Calculated properties

Task: estimate the PBE+U result for TlMnF5 (Pnma).
Answer: length of lattice vector a 6.846 Å, unit cell dimension b 8.343 Å and cell parameter along the c axis 7.993 Å

Task: estimate the r2SCAN meta-GGA result for CoRuSi4 (R-3m) (at 10 GPa).
Answer: length of lattice vector a 3.656 Å, cell parameter along the c axis 20.26 Å, calculated density 5.785 g/cc and nearest-neighbor distance averaged over all atoms 2.268 Å

Task: estimate the DFT (PBEsol) result for a two-dimensional crystal of PtSSe.
Answer: length of lattice vector a 3.614 Å, nearest-neighbor distance averaged over all atoms 2.426 Å and thickness d from the bottommost to the topmost atom 2.519 Å

Q: What does DFT (PBE) give for AlGaInN3 (Cm) (+3% uniaxial strain along [100])?
A: The length of lattice vector a is 12.47 Å, the unit cell dimension b is 3.277 Å, the cell parameter along the c axis is 7.844 Å, the calculated density is 5.445 g/cc, the nearest-neighbor distance averaged over all atoms is 1.978 Å and the shortest Ga nearest-neighbour distance is 1.968 Å.